1. monoclinic Y6Hf12Ga4N9 in C2/m, no. 12: r²SCAN density 10.13 g/cm³, energy above competing phases 29 meV/atom, cohesive energy 6.36 eV/atom, states at Fermi level 0.35 per eV per atom
2. rhombohedral K3SbSe3S in R3c, no. 161: r2SCAN+rVV10 density 3.43 g/cm³, energy above competing phases 1 meV/atom, cohesive energy 3.13 eV/atom
3. RuIrGa3 in I4mm: r²SCAN density 11.96 g/cm³, energy above competing phases 96 meV/atom, cohesive energy 4.76 eV/atom, states at Fermi level 0.22 per eV per atom
4. cubic Rb2CuScF6 in Fm-3m, no. 225, no spin: r2SCAN+U density 4.25 g/cm³
5. tetragonal TaRu4Al3 in P4/mmm, no. 123: r²SCAN density 9.96 g/cm³, energy above competing phases -3 meV/atom, cohesive energy 6.27 eV/atom, states at Fermi level 0.49 per eV per atom
6. cubic Sc15Co16Ni17 in F-43m, no. 216: r²SCAN density 6.73 g/cm³, energy above competing phases 27 meV/atom, cohesive energy 4.83 eV/atom, states at Fermi level 0.68 per eV per atom
7. Rb2SrB3CN2 in C2: r2SCAN+rVV10 density 2.32 g/cm³, energy above competing phases 55 meV/atom, cohesive energy 5.14 eV/atom, states at Fermi level 0.29 per eV per atom
8. ThCoGaH2 in P63/mmc: GGA-PBEsol density 9.81 g/cm³, states at Fermi level 0.90 per eV per atom
9. orthorhombic Bi2Se3 in Pnma, no. 62: r2SCAN+D4 density 7.56 g/cm³, energy above competing phases 12 meV/atom [observed: Bi2Se3 (trigonal, R-3m): density = 7.4 g/cm³]
10. orthorhombic LiMgPt2Ru3IrO16 in Imm2, no. 44: r²SCAN density 7.71 g/cm³, cohesive energy 4.72 eV/atom
11. Ta12Nb3Hg3N7 in P-31m: r²SCAN density 14.52 g/cm³, energy above competing phases 42 meV/atom, cohesive energy 6.82 eV/atom, states at Fermi level 0.30 per eV per atom
12. Mn3(PO4)2 in P21/c: r2SCAN+U density 3.67 g/cm³, energy above competing phases -23 meV/atom [observed: Mn3(PO4)2 (phase not stated): density = 3.798 g/cm³ (X-ray cell)]
13. monoclinic MoB2O6 in C2, no. 5: r2SCAN+U density 3.65 g/cm³, energy above competing phases 71 meV/atom
14. monoclinic Ra6SbAs2 in C2/m, no. 12: r2SCAN+D4 density 5.00 g/cm³
15. tetragonal CaBe8N6 in I-4, no. 82: r²SCAN density 2.80 g/cm³, cohesive energy 5.10 eV/atom
16. tetragonal Au4Cd2In in I4/mmm, no. 139: r²SCAN density 13.94 g/cm³, cohesive energy 2.78 eV/atom, states at Fermi level 0.28 per eV per atom
17. monoclinic MnCo5Pt4 in C2/m, no. 12: r²SCAN density 14.24 g/cm³, energy above competing phases 76 meV/atom, cohesive energy 5.15 eV/atom, states at Fermi level 0.65 per eV per atom
18. tetragonal Ca4VO5 in I4/m, no. 87: r2SCAN+U density 3.74 g/cm³
19. hexagonal KSc2AsS2 in P63/mmc, no. 194: r2SCAN+rVV10 density 3.37 g/cm³, energy above competing phases 11 meV/atom, cohesive energy 4.99 eV/atom
20. cubic K4Na4Tl3InAl4F24 in P-43m, no. 215: r2SCAN+rVV10 density 4.73 g/cm³, energy above competing phases 11 meV/atom, cohesive energy 4.60 eV/atom
21. orthorhombic AgAl(CO3)(OH)2 in Imma, no. 74: r²SCAN density 3.77 g/cm³, cohesive energy 4.92 eV/atom
22. orthorhombic Ca24Mg7PtO32 in Fmmm, no. 69: r²SCAN density 3.73 g/cm³, energy above competing phases 103 meV/atom, cohesive energy 5.46 eV/atom
23. TiW8 in I4/mmm: r²SCAN density 17.67 g/cm³, energy above competing phases 0 meV/atom, cohesive energy 7.66 eV/atom, states at Fermi level 0.31 per eV per atom
24. triclinic AlF3 in P-1, no. 2: r²SCAN density 3.19 g/cm³, energy above competing phases 26 meV/atom, cohesive energy 5.40 eV/atom [observed: AlF3 (R-3c): density = 3.197 g/cm³ (293 K), cohesive energy = 5.35 eV per atom (heats of formation)]
25. rhombohedral KNiVO4 in R-3, no. 148: r2SCAN+U density 3.38 g/cm³, energy above competing phases -18 meV/atom
26. trigonal Ti5HgPbB8 in P3m1, no. 156: r²SCAN density 7.20 g/cm³, cohesive energy 5.91 eV/atom, states at Fermi level 0.245 per eV per atom
27. triclinic Ir16Ge19B in P1, no. 1: r²SCAN density 12.87 g/cm³, energy above competing phases 29 meV/atom, cohesive energy 5.71 eV/atom, states at Fermi level 0.16 per eV per atom
28. Li2ZnGeTe4 in I-42m: r2SCAN+rVV10 density 4.75 g/cm³, energy above competing phases 31 meV/atom, cohesive energy 2.94 eV/atom
29. monoclinic Mg6ZnIn5 in P2/m, no. 10: r²SCAN density 4.98 g/cm³, energy above competing phases 27 meV/atom, cohesive energy 2.09 eV/atom, states at Fermi level 0.35 per eV per atom
30. tetragonal Au2InAl2Sn in P-4m2, no. 115: BEEF-vdW density 8.39 g/cm³, energy above competing phases 32 meV/atom, states at Fermi level 0.30 per eV per atom
31. Cs2CuTaSe4 in P2/c: r2SCAN+rVV10 density 5.34 g/cm³, energy above competing phases -12 meV/atom, cohesive energy 4.26 eV/atom
32. Ta5Ge3 in I4/mcm: r²SCAN density 14.12 g/cm³, energy above competing phases -52 meV/atom, cohesive energy 6.85 eV/atom, states at Fermi level 0.38 per eV per atom